Computed values

We ran WC on the (010) facet of Cd2HgSTe2 (Imm2) (4.5 Å thin film) (remark: doubtful: it includes the strain energy of another functional's geometry) and found that its surface energy is 0.19 J m⁻².
We ran GGA-PBE on a neutral osmium vacancy in OsZr (Pm-3m) (calculated in a cell of 32 atoms) and found that its mean radial displacement of the defect's first coordination shell (positive outward) is -0.053 angstrom and its maximum change in position of a host atom is 0.053 angstrom.
We ran SCAN on Ni3IrSi4 (Pm) (remark: doubtful: it includes the strain energy of another functional's geometry) and found that its E_f is -0.58 eV/atom.
When a substitutional bismuth impurity at the tin site in HfSnSi2O8 (I-4m2) (site fraction 1/4) is calculated with GGA-PBE, the unit-cell parameter a is 6.672 angstrom, the unit-cell parameter c is 6.079 angstrom, the average distance from the dopant site to its 8 nearest neighbors is 2.323 angstrom and the change in average atomic volume is 1.967 %.
We ran GGA-PBEsol on the (110) facet of Ru2FeSn (Fm-3m) (8.7 Å thin film) and found that its surface energy is 2.06 J m⁻².
When Hf2Zr2N3 (R3m) is calculated with GGA-PBE, the E_f is -1.50 eV/atom.
We ran GGA-PBE on a neutral magnesium vacancy (site 6 of 8) in MgS (P3m1) (calculated in a cell of 64 atoms) and found that its net spin magnetisation per cell is 2 μ_B and its maximum spin magnetic moment on a single atom is 0.378 μ_B.
When a substitutional magnesium impurity at the aluminum site (site 2 of 2) in Ga2AlN3 (Cm) (25% Mg doping) is calculated with GGA-PBEsol, the unit-cell parameter a is 11.66 angstrom, the cell parameter along the b axis is 3.176 angstrom, the unit-cell parameter c is 7.553 angstrom, the average distance from the dopant site to its 4 nearest neighbors is 2.041 angstrom and the change in average atomic volume is 1.777 %.
When a substitutional phosphorus impurity at the oxygen site in IrO2 (P4_2/mnm) (site fraction 1/16) is calculated with GGA-PBE, the density of electronic states g(E) within roughly 0.4 eV on either side of the Fermi level is 0.478 states/eV per atom.
As measured, GaP0.5As0.5 (alloy, F-43m) has a band gap of 2.05 eV. When Ga2PAs (Pmn21) is calculated with MS2, the calculated band gap is 1.18 eV.
When InGa2Al3As5P (Cm) is calculated with GGA-PBEsol, the m_h* (harmonic average over directions) is 0.200 m₀, the G_Hill is 37.71 GPa, the VRH Young's modulus is 95.90 GPa, the highest phonon frequency at q = 0 for the cell used in the calculation is 416.8 cm⁻¹ and the formation energy referenced to the Cm phases of InGa2Al3As6 and InGa2Al3P6 is 1.734 meV atom⁻¹.
We ran optB88-vdW on the (10-10) facet of Cd3SSe2 (P-3m1) (13.6 Å thin film) and found that its electron affinity is 4.60 eV.
We ran vdW-DF-C09 on As substituting for S (site 2 of 3) in Pt2S3Te (P3m1) (1 in 12) and found that its density of electronic states g(E) within roughly 0.4 eV on either side of the Fermi level is 0.294 states/eV per atom.
When the (001) surface of C54 TiGe2 (Fddd) (6.6 Å film) is calculated with GGA-PBE, the density of electronic states g(E) within roughly 0.2 eV on either side of the Fermi level is 1.046 states/eV per atom.
When zircon-type YAsO4 (I41/amd) is calculated with HSE06@PBE, the calculated band gap is 6.01 eV.
When a substitutional sulfur impurity at the iodine site (site 1 of 2) in 4H-CdI2 (site fraction 1/16) is calculated with PBE+D3(BJ), the maximum spin magnetic moment on a single atom is 0.260 μ_B.